DFT results

| crystal | space group | functional | width of the photon-energy range with hyperbolic dispersion [eV] | mean interband ε″ (800–2500 nm) |
|---|---|---|---|---|
| monoclinic SrMg3Ag | P21/m, No. 11 | r²SCAN | 0.00 | 43 |
| orthorhombic Ni8Ge2B3 | Pmmn, No. 59 | r²SCAN | 0.00 | 38 |
| Mg8Ir2Pd | Immm | r²SCAN | 0.00 | 36 |
| Ca2Ni3AlSi4 | P-4m2 | r²SCAN | 0.00 | 29 |
| tetragonal LaAuIn5 | P4/mmm, No. 123 | r²SCAN | 0.00 | 49 |
| tetragonal Cu2AlGeTe4 | I-42m, No. 121 | r2SCAN+rVV10 | 0.36 | 3.6 |
| orthorhombic Ba3LaTe4 | Cmmm, No. 65 | r2SCAN+rVV10 | 0.00 | 1.1 |
| tetragonal La2Zn | I4/mmm, No. 139 | r²SCAN | 0.00 | 37 |
| rhombohedral AgIn4SnSe8 | R3m, No. 160 | r2SCAN+rVV10 | 0.00 | 1.7 |
| monoclinic Ag8In2Ga3 | P2/m, No. 10 | r²SCAN | 0.00 | 59 |
| monoclinic Y4BiPSe2 | P2/m, No. 10 | r2SCAN+rVV10 | 0.22 | 6.1 |
| tetragonal Mg4Rh3 | I4/mmm, No. 139 | r²SCAN | 0.00 | 21 |
| tetragonal Ta4Nb4Au | I4/mmm, No. 139 | r²SCAN | 0.00 | 56 |
| monoclinic La3CoC4 | C2/m, No. 12 | r²SCAN | 0.00 | 34 |
| VNiRuRh | Pmmm | r²SCAN | 0.00 | 72 |
| ZrTiAuN | Cmcm | r²SCAN | 0.00 | 37 |